First-principles data

r2SCAN run on Cu2ZnAl2 (space group Pmmn), (100) surface, 8.1 Å film finished: work function = 4.6 eV
PBEsol run on MnAu2Ag6 (space group P-1) finished: volume = 16 Å³/atom